Simulation summary

1. ZnLi₆O₄ [P4₂/nmc, tetragonal]: GGA-PBE minimum optical phonon frequency ω_min at the Γ point (imaginary modes negative) 135.1 1/cm
2. Ga₂PAs [P4̄m2, tetragonal], biaxially strained by +1% in the (100) plane, cell otherwise fixed: r²SCAN minimum optical phonon frequency ω_min at the Γ point (imaginary modes negative) 75.83 1/cm, one-third of the trace of the high-frequency dielectric tensor 10.55, static refractive index n(0) averaged over directions 3.249
3. CaMg2Bi2 [P-3m1], +0.5% biaxial strain in the (0001) plane: r²SCAN minimum optical phonon frequency ω_min at the Γ point (imaginary modes negative) 58.19 1/cm
4. CdRbSb [P4/nmm, tetragonal], (001) in-plane biaxial strain of +2.4%: PET-OMAD-S+D3(BJ) (machine-learned potential) minimum optical phonon frequency ω_min at the Γ point (imaginary modes negative) 40.32 1/cm